optB88-vdW gives ordered Ba1.5Ca2.5Cd (P1, triclinic) (remark: doubtful: it includes the strain energy of another functional's geometry) an enthalpy of mixing ΔH_mix from the I4/m end members Ca4Cd and Ba4Cd of 26.06 meV/atom.